BEEF-vdW on rev-vdW-DF2 geometries gives an ordered monolayer of the aminosilane C16H21NSi (O-H* + R-SiMe2(NMe2) → O-SiMe2R* + HNMe2, R = biphenyl-4-yl) on hydroxylated α-Al2O3(0001), with 15.3 bridging OH per nm² (3.41 molecules per nm², 2 per cell) (remark: this kind of calculation missed its lab check; such changes were mostly too negative; includes a rearrangement of the surface) a change in work function after coating, taken as the vacuum-level step with band bending neglected of 0.75 eV.